Computed values

Na2AgTl3S6 (C2/m, monoclinic) by DFT (r2SCAN) (remark: doubtful: the cell and its end members may not have kept one structure) => mixing energy relative to AgTlS2 and NaTlS2 in the R-3m structure 2.818 meV atom⁻¹
Y2PdGa(110) surface (Fm-3m, cubic), film 12.4 angstroms in thickness by hybrid DFT (HSE06) => computed band gap E_g 0.00 eV
SrIn8(100) surface (I4/mmm, tetragonal), film 4.9 angstroms in thickness by hybrid DFT (HSE06) (remark: doubtful) => electronic DOS in a window of about ±0.2 eV centered on the Fermi energy 0.739 states/eV per atom
ScSbTe(100) surface (Pnma, orthorhombic), film 15.0 angstroms in thickness by DFT (r2SCAN) => electronic DOS in a window of about ±0.2 eV centered on the Fermi energy 0.307 states/eV per atom
BaPdAg2(10-10) surface (R-3m, rhombohedral), film 8.0 angstroms in thickness by DFT (r2SCAN) (remark: doubtful: the cells may differ in a second way, such as a distortion that only some of them made, so their differences needn't come from the stated change) => E_surf 0.78 J m⁻²
Sc4Ru2PdGa(11-20) surface (R-3m, rhombohedral), film 11.4 angstroms in thickness by DFT (PBEsol) => work function φ 3.86 eV
MnFe2B(110) surface (I-4, tetragonal), film 11.8 angstroms in thickness by DFT (r2SCAN) => mean nearest-neighbour (NN) spacing 2.135 angstrom, slab thickness d between the centres of the outermost atoms 11.26 angstrom, min. internuclear distance 2.104 angstrom
Ba2IrPtGe (P4/nmm) by hybrid DFT (HSE06) => incompressibility 51 GPa
CdZn7S8 (Pm, monoclinic), mercury substitutional on zinc (site 4 of 7), on 1 of 14 sublattice sites by vdW-DF3-opt1 => computed largest gap near E_F 1.470 eV, computed HOMO-LUMO gap 1.470 eV
LuPd2Au2 (C2/m, monoclinic) by hybrid DFT (HSE06) (remark: doubtful: it includes the strain energy of another functional's geometry) => mixing energy relative to LuPd4 and LuAu4 in the I4/m structure -33.04 meV atom⁻¹
V3Ni2(110) surface (I4/mmm, tetragonal), film 7.0 angstroms in thickness by rMS-RPBEl (remark: doubtful: it includes the strain energy of another functional's geometry) => E_surf 2.86 J m⁻²
In5PAs4 (Imm2), (100) surface, 8.5 Å film by r2SCAN+D3(BJ) => E_vac − E_VBM 5.20 eV
Hf2ZrCoCu2Al3(110) surface (Amm2, orthorhombic), film 3.7 angstroms in thickness by r2SCAN+rVV10 => E_vac − E_VBM 4.06 eV
Ta3Sn (P4/mmm, tetragonal), neutral tantalum-site vacancy (site 1 of 2), 32-site supercell, μ_Sn at the Sn-rich limit by mBEEF (remark: doubtful: it includes the strain energy of another functional's geometry) => formation energy E_f 2.63 eV
HgGeSb2(110) surface (I-42d, tetragonal), film 6.7 angstroms in thickness by DFT (r2SCAN) => electronic DOS in a window of about ±0.2 eV centered on the Fermi energy 0.148 states/eV per atom
La3Pd3Ge(010) surface (Imm2, orthorhombic), film 8.6 angstroms in thickness by DFT (r2SCAN) => E_surf 1.09 J m⁻²
La2CoPtO6 (P21/c, monoclinic), neutral hydrogen at an interstitial site, 40-atom simulation cell, with respect to the elemental phases by DFT (PBEsol) => formation energy E_f 0.47 eV
SnSi7Ge8 (Amm2), neutral Si vacancy (site 3 of 4), 48-atom cell by DFT (r2SCAN) => avg. 1NN radial relaxation around the defect (+ outward, − inward) -0.161 angstrom, displacement d_max of the most displaced host atom 0.174 angstrom
Mn2CoSb (F-43m), (110) surface, 4.2 Å film by PET-OMat-S (machine-learned potential) => E_surf 1.05 J m⁻²
AlSiO3 (P-31m, trigonal) by DFT-LDA => volume 10.6 Å³ per atom
Ga4Al3P4As3 (Cm, monoclinic), neutral oxygen at an interstitial site, calculated in a cell of 42 atoms by r2SCAN+rVV10+SOC => computed largest gap near E_F 1.734 eV, computed HOMO-LUMO gap 1.734 eV
Sr2ZnNAs (P21/m, monoclinic) by DFT (PBEsol) (remark: doubtful) => average high-frequency dielectric constant 9.594, static refractive index n(0) averaged over directions 3.098
KLiS (P4/nmm, tetragonal) by DFT (r2SCAN) => volume 21.5 Å³ per atom
In3AsSb2 (C2/m), Sn substituting for Sb (next to 5 In and 1 Sb), 1 in 8 by optPBE-vdW => electronic DOS in a window of about ±0.4 eV centered on the Fermi energy 0.445 states/eV per atom
tetragonal silver tantalate by GW (G0W0 from r2SCAN) => computed minimum direct energy gap 3.362 eV
thorium nitride fluoride(10-10) surface (R-3m, rhombohedral), film 6.9 angstroms in thickness by r2SCAN+SOC => electron affinity (EA) 2.43 eV
Sn2PtS6 (C2/m, monoclinic), sheet, 2-layer slab by GAM => E_vac − E_VBM 6.43 eV
Rb2CuF5 (P4/mmm, tetragonal), neutral fluorine-site vacancy (5-fold site), calculated in a cell of 32 atoms by hybrid DFT (HSE06) => computed HOMO-LUMO gap 1.792 eV, net spin magnetisation per cell 1 μ_B, largest on-site spin moment 1.183 μ_B
Ca2RhN2(001) surface (I4/mmm, tetragonal), film 6.1 angstroms in thickness by v2-sregTM => computed band gap E_g 0.00 eV
L12 NbIr3, lithium substitutional on niobium, on 1 of 8 sublattice sites by hybrid DFT (HSE06) (remark: doubtful: it includes the strain energy of another functional's geometry) => substitutional energy 2.78 eV
YRuO3 (Pnma), (001) surface, 7.7 Å film by DFT (r2SCAN) => mean nearest-neighbour (NN) spacing 2.034 angstrom, slab thickness d between the centres of the outermost atoms 6.689 angstrom, min. internuclear distance 1.923 angstrom
SrRuIrO6 (P312, trigonal), neutral interstitial strontium, calculated in a cell of 27 atoms by r2SCAN+rVV10 (remark: doubtful) => computed HOMO-LUMO gap 0.000 eV